First-principles data

## low-density a-InGaZnO4 (ρ = 5.53 g/cm³), Zn atom (bonded to 4 O; 3.62 Å from the defect) at an O vacancy (charge +2; the missing O was bonded to 1 In, 2 Ga and 1 Zn; nearest metals In at 2.4 Å, Ga at 2.5 Å, Zn at 2.5 Å, Ga at 2.7 Å and Ga at 3.3 Å)
HSE06 on r2SCAN geometries results
remark: such values missed their lab check; a learned potential made the glass
electric quadrupole interaction constant C_Q(⁶⁷Zn): -24.2 MHz

## amorphous oxide with a metal composition of In:Ga:Zn = 4:1:1, Zn atom (bonded to 4 O at 1.96 to 2.08 Å), pristine structure from quench run 3
r2SCAN with semicore states results
remark: such values missed their lab check; a learned potential made the glass; the sign means little, as η is near 1
electric quadrupole interaction constant C_Q(⁶⁷Zn): 14.2 MHz

## amorphous InZnO_x (In/Zn = 1/5), Zn atom (bonded to 4 O at 1.90 to 1.98 Å), pristine structure from quench run 1
DFT-r2SCAN results
remark: such values missed their lab check; a learned potential made the glass
electric quadrupole interaction constant C_Q(⁶⁷Zn): 16.9 MHz
quadrupolar asymmetry parameter ηQ: 0.66

## amorphous GaZnO_x (Ga/Zn = 1/2), Zn atom (bonded to 5 O; 3.62 Å from the defect) at interstitial H (charge -1; as H on metal; nearest metals Zn at 1.7 Å, Zn at 1.7 Å, Zn at 2.8 Å, Ga at 2.8 Å and Zn at 3.1 Å)
DFT-r2SCAN results
remark: such values missed their lab check; a learned potential made the glass; usually not the lowest form at this charge
electric quadrupole interaction constant C_Q(⁶⁷Zn): -22.8 MHz
quadrupolar asymmetry parameter ηQ: 0.72